DFT results

monoclinic C6H2F4 [P2_1/c], at 8 GPa | r²SCAN+D3(BJ) (remark: without LO-TO splitting) | ω_max(Γ): 3334 1/cm
In5Al2Sb7 [I-4m2] | PET-OMat-S (machine-learned potential) (remark: without LO-TO splitting) | ω_max(Γ): 303 1/cm
rhombohedral CsNbO3 [R3m] | DFT (PBEsol) (remark: without LO-TO splitting) | ω_max(Γ): 634 1/cm
tetragonal Ni9ZnIn2 [P4/mmm] | PET-OMat-S (machine-learned potential) (remark: without LO-TO splitting) | ω_max(Γ): 260 1/cm
Nb5Sb [Cmmm] | DFT (PBEsol) (remark: without LO-TO splitting) | ω_max(Γ): 243 1/cm
IrCo3CuAl3 [P4mm] | MACE-MPA-0 (machine-learned potential) (remark: without LO-TO splitting) | ω_max(Γ): 386 1/cm
Nb3Ru4Ti [I4/mmm] | PET-OMat-S (machine-learned potential) (remark: without LO-TO splitting) | ω_max(Γ): 268 1/cm
rhombohedral RuAuF6 [R-3] | MACE-MPA-0 (machine-learned potential) (remark: without LO-TO splitting) | ω_max(Γ): 518 1/cm
tetragonal Ti3VRu4 [P4/mmm] | MACE-MPA-0 (machine-learned potential) (remark: without LO-TO splitting) | ω_max(Γ): 345 1/cm
PoCl2 [Fm-3m] | PET-MAD-S 1.6 (machine-learned potential) (remark: without LO-TO splitting) | ω_max(Γ): 35 1/cm
rhombohedral HgCdSTe [R3m], -1% isotropic strain within the (0001) plane | PET-OMat-S (machine-learned potential) (remark: without LO-TO splitting) | ω_max(Γ): 243 1/cm
monoclinic BaAgCrTe3 [P2_1/m], ferromagnetic | DFT (PBEsol) (remark: without LO-TO splitting) | ω_max(Γ): 219 1/cm
trigonal Ag2ReF6 [P-3m1] | DFT (PBEsol) (remark: without LO-TO splitting) | ω_max(Γ): 593 1/cm
orthorhombic AlRhCu2Ni2 [Imm2] | PET-OMat-S (machine-learned potential) (remark: without LO-TO splitting) | ω_max(Γ): 412 1/cm
cubic Ti2Ir [Fd-3m] | SevenNet-l3i5 (machine-learned potential) (remark: without LO-TO splitting) | ω_max(Γ): 263 1/cm
trigonal CrSn4C5 [P3m1] | PET-OMat-S (machine-learned potential) (remark: without LO-TO splitting) | ω_max(Γ): 676 1/cm
monoclinic NiAgCo3 [Cm] | EAM (force field) (remark: without LO-TO splitting) | ω_max(Γ): 265 1/cm
hexagonal YZnIn [P6_3/mmc] | PET-MAD-S 1.6 (machine-learned potential) (remark: without LO-TO splitting) | ω_max(Γ): 194 1/cm
tetragonal Zn2MgSi2O7 [P-42_1m] | DFT (PBEsol) (remark: without LO-TO splitting) | ω_max(Γ): 1028 1/cm
trigonal MgHgBeS3 [P3m1] | DFT (PBEsol) (remark: without LO-TO splitting) | ω_max(Γ): 599 1/cm
rhombohedral LaNi4Ga2Al [R-3m] | DFT (PBEsol) (remark: without LO-TO splitting) | ω_max(Γ): 382 1/cm
RbLiCdSe2 [I-4m2] | DFT (PBEsol) (remark: without LO-TO splitting) | ω_max(Γ): 314 1/cm
cubic InAlS3 [Pm-3m] | DFT (PBEsol) (remark: without LO-TO splitting) | ω_max(Γ): 437 1/cm
tetragonal CrPt5 [P4/mmm] | PET-OMat-S (machine-learned potential) (remark: without LO-TO splitting) | ω_max(Γ): 259 1/cm
trigonal TaWSi3C5 [P3m1] | PET-OMat-S (machine-learned potential) (remark: without LO-TO splitting) | ω_max(Γ): 821 1/cm
hexagonal Li2NbVS4 [P-6m2] | DFT (PBEsol) (remark: without LO-TO splitting) | ω_max(Γ): 460 1/cm
monoclinic PbSnSTe [P2/m] | PET-OMAD-S (machine-learned potential) (remark: without LO-TO splitting) | ω_max(Γ): 183 1/cm
cubic Rh7Cd [Fm-3m] | PET-OMat-S (machine-learned potential) (remark: without LO-TO splitting) | ω_max(Γ): 246 1/cm
tetragonal AuGaSe2 [P-4m2] | SevenNet-0 (machine-learned potential) (remark: without LO-TO splitting) | ω_max(Γ): 204 1/cm
tetragonal NaAlTe2 [I-42d] | optPBE-vdW (remark: without LO-TO splitting) | ω_max(Γ): 316 1/cm
HfCr6P4 [P-6m2] | hybrid DFT (HSE06) (remark: without LO-TO splitting) | ω_max(Γ): 473 1/cm
monoclinic Ag2P2S7 [C2/m] | MACE-MPA-0 (machine-learned potential) (remark: without LO-TO splitting) | ω_max(Γ): 436 1/cm